Compound & Space group & System & Theory & Result \\
\hline
PtTaS2Se2 & No. 156 & - & r2SCAN+SOC & average DOS within approximately ±0.4 eV of the Fermi level 0.295 states/eV per atom \\
Ba6O5F & No. 12 & - & vdW-DF3-opt1 & average DOS within approximately ±0.4 eV of the Fermi level 0.184 states/eV per atom \\
Hf2Ta4NbC7 & I4mm & B substituting for C (site 7 of 7), 14.3% B & DFT (PBEsol) & average DOS within approximately ±0.4 eV of the Fermi level 0.298 states/eV per atom \\
PtAu & P63/mmc & (10-10) surface, 14.5 Å film & DFT (r2SCAN) & average DOS within approximately ±0.4 eV of the Fermi level 0.654 states/eV per atom \\
Sn3MgCa4 & No. 15 & neutral N at an interstitial site, 32-atom supercell & DFT (PBEsol) & average DOS within approximately ±0.4 eV of the Fermi level 0.567 states/eV per atom \\
MgSc2Sn2 & P4/mbm & neutral Mg vacancy, 30-atom cell & DFT (r2SCAN) & average DOS within approximately ±0.4 eV of the Fermi level 0.553 states/eV per atom \\
In2ZnY & No. 123 & - & DFT (r2SCAN) & average DOS within approximately ±0.4 eV of the Fermi level 0.336 states/eV per atom \\
NbVO4 & No. 51 & neutral interstitial vanadium, 24-atom supercell & DFT (r2SCAN) & average DOS within approximately ±0.4 eV of the Fermi level 0.293 states/eV per atom; spin polarisation near the Fermi level 49.84 %; net spin magnetic moment per cell 11.81 Bohr magnetons; max. atomic spin moment m_s 2.248 Bohr magnetons \\